PtSi (platinum silicide) (Pnma, No. 62), freestanding [001]-oriented nanowire, 0.44 nm in diameter,, modeled as a periodic Pt₃Si₃ cell of 6 atoms | RPBE on rescaled r2SCAN geometries (remark: not checked against measurements; partly reconstructed from the ideal cut) | excess energy with respect to bulk at 0 K: 1.074 eV per atom | surface excess energy based on nominal area at 0 K: 1.23 J/m²
an O vacancy near the interface of amorphous SiO2 on amorphous InGaZnO4 (model 2), 4.4 Å into the amorphous SiO2 from interface 2, at a site bonded to 2 Si | r²SCAN (remark: one site in one model; shallow levels aren't counted) | q(EF = E_VBM), a-InGaZnO₄: 2 e | stable charge state with the Fermi level at the conduction band minimum of a-InGaZnO₄: 0.00 e
bond-breaking step NH₂NH* → NHNH* + H* on fluorine-precovered rhodium (111), 11.9 F nm⁻², A = 1.01 nm² | rev-vdW-DF2 (remark: the barrier may be too high, as the path starts above the reactants' lowest state) | transition-state N–H bond length for the bond being broken: 1.57 Å | magnitude of the imaginary vibrational wavenumber at the saddle point, slab kept rigid: 910 cm-1 | q_ads(TS), net Bader charge: 0.12 e | zero-point energy correction to the forward activation energy: -0.21 eV
amorphous Si2N2O with 1.7 NH2, 3.4 OH and 3.4 NH per nm², reaction N-H* + GeCl4 → N-GeCl3* + HCl, 1.18 nm² cell, gas at 10 Pa | transition-state theory on optB88-vdW//r2SCAN+rVV10 (remark: not checked against measurements; its edge-sharing tetrahedra may be unusually reactive; one patch of a glass that a learned potential made; the slab has a lower form) | Ea,des of the gaseous product at 250 °C (Arrhenius): 0.36 eV | log10 of the desorption rate constant of the gaseous product in s⁻¹ at 250 °C: 11.6
amorphous Al₂O₃ surface with an OH density of 7.2 nm⁻², reaction O-H* + InCp → O-In* + CpH (InCp = (cyclopentadienyl)indium), cell footprint 1.11 nm², gas pressure set to 10 Pa | transition-state theory on HSE06-D3(BJ)//r2SCAN+rVV10 (remark: r2SCAN+rVV10 missed its lab check on sticking probabilities; one patch of a glass that a learned potential made; the adsorbed molecule has a nearly broken bond; the slab has a lower form) | log10(r_net / s⁻¹) per site at 150 °C, competing reactions neglected: 2.7 | log10(r_net / s⁻¹) per site at 250 °C, competing reactions neglected: 2.2 | log10(r_net / s⁻¹) per site at 350 °C, competing reactions neglected: 1.9 | log10(r_net / s⁻¹) per site at 450 °C, competing reactions neglected: 1.8
HfCl₄ adsorption on clean P6_3mc ZnO(101̄0), molecular adsorbate, areal density 0.75 nm⁻² | r2SCAN+rVV10 | adsorbate charge state from Bader charge analysis (net charge, electron gain negative): -0.04 e | adsorption-induced vacuum level shift: 0.38 eV
amorphous oxide with a metal composition of In:Ga:Zn = 2:1:2, Zn atom (with a share of the trapped electrons; neighbours O at 2.01, 2.14 and 2.16 Å; nearest metal In at 2.66 Å; 2.72 Å from the defect) at interstitial H (charge -1; as a hydroxyl; nearest metals Zn at 2.5 Å, In at 2.6 Å, Ga at 2.6 Å, Zn at 2.6 Å and Zn at 2.7 Å) | r2SCAN ΔSCF (remark: not checked against measurements; a learned potential made the glass; it may ionize in a larger cell; metals trap two of the electrons, and in HSE06 such forms are almost never as stable as charge +1; without the cell's charged background, about 0.2 eV higher per unit of positive charge) | Zn 2p binding energy relative to the average for zinc in the defect-free film: 0.24 eV
diamond cubic silicon (Fd3̄m, No. 227), Oᵢ-Zn_Si complex, charge -1, spin 1/2, about Cs symmetry, nucleus: Si with 4 Si at 2.36 to 2.37 Å, 5.56 Å from the atom with the most spin | DD-PBE0 on HSE06 geometries (remark: the isotropic part lacks core polarization) | isotropic hyperfine constant a(²⁹Si): -37.8 MHz | A_dip(²⁹Si) (A∥ = A_iso + 2A_dip): -5.64 MHz